DFT results

cubic FeSi64 (P-43m) by r²SCAN => heat of formation 0.02 eV per atom
orthorhombic GaGe2As (Pmn2_1) by r²SCAN => heat of formation -0.19 eV per atom
stannite Ag2CdGeSe4 (I-42m) by GGA-PBEsol => heat of formation -0.26 eV per atom
alpha-zirconium monosilicide by GGA-PBEsol => heat of formation -1.03 eV per atom; vs experimental value: formation enthalpy = -37 kcal/mol (FeB type, 298 K)
Ho(OH)3 (P63/m) by r²SCAN => heat of formation -2.12 eV per atom
monoclinic NiV2O6 (nickel metavanadate) (C2/m) by r²SCAN+U+rVV10 => heat of formation -2.08 eV per atom
Ta3Nb (Fm-3m) by r²SCAN+rVV10 => heat of formation 0.00 eV per atom
Re7CN2 (Amm2) by r²SCAN => heat of formation -0.09 eV per atom
monoclinic Na4GaVN4 (P2_1/c) by r²SCAN => heat of formation -0.54 eV per atom
rhombohedral YSc5ZrC4Sb2HF (R3m) by r²SCAN => heat of formation -1.13 eV per atom
tetragonal Na4Cu6Mg2As4SeS12 (I-42m) by r²SCAN => heat of formation -0.63 eV per atom
Al2TeSe2 (Cc) by r²SCAN+rVV10 => heat of formation -0.81 eV per atom
monoclinic Mg4Cd4Zn7GeSe16 (C2) by r²SCAN => heat of formation -0.90 eV per atom
tetragonal Ti3GeO8 (P-4m2) by r²SCAN+U => heat of formation -2.92 eV per atom
triclinic La8Ta7SiO31F (P1) by r²SCANh => heat of formation -3.53 eV per atom
tetragonal Rb2Li2Cu2SeS2 (I-4m2) by rev-vdW-DF2 => heat of formation -0.87 eV per atom
rhombohedral HfV4O12 (R-3) by HSE => heat of formation -2.60 eV per atom
orthorhombic Gd3Mg2Si3O11N (F222) by r²SCAN => heat of formation -3.18 eV per atom
rhombohedral ThMo6Se8 (R-3) by r²SCAN => heat of formation -0.86 eV per atom
orthorhombic AlSBr (Pmmn) by rev-vdW-DF2 => heat of formation -0.99 eV per atom
monoclinic TlV3O8 (P2_1/m) by r²SCAN => heat of formation -2.34 eV per atom
PdAu3Re4N8 (P63/mmc) by r²SCAN => heat of formation -0.08 eV per atom
Cu6Zn7Al4Se16 (P1) by r²SCAN => heat of formation -0.71 eV per atom
Heusler Ru2TaGa (Fm-3m) by r²SCAN+rVV10 => heat of formation -0.66 eV per atom